Calculated properties

Crystal; Symmetry; Theory; Result
ThCuSi; P6_3/mmc; DFT (r2SCAN); "density 8.85 g/cm3; E_hull (compound itself excluded from the hull) -58 meV per atom; E_coh 5.52 eV/atom; density of states at the Fermi level 0.80 per eV per atom"
K2PbSnO3; P21; DFT (r2SCAN); "density 4.86 g/cm3; E_hull (compound itself excluded from the hull) 37 meV per atom; E_coh 3.82 eV/atom"